DFT results

- CaSr2GeO in P4/mmm, #123: r2SCAN meta-GGA dNN(Ca–O) 2.39 Å, dNN(Sr–O) 2.51 Å, dNN(Sr–Ge) 3.47 Å
- CaLa5In4 in P4/mmm: r2SCAN meta-GGA plasma energy 2.14 eV, r.m.s. Fermi speed 2.65 ×10⁵ m/s, ρλ 33.1 ×10⁻¹⁶ Ω m², minimum plasma frequency 0.96 eV, ħω_p (max) 2.53 eV, resistivity–mean free path product along the best axis 24.0 ×10⁻¹⁶ Ω m²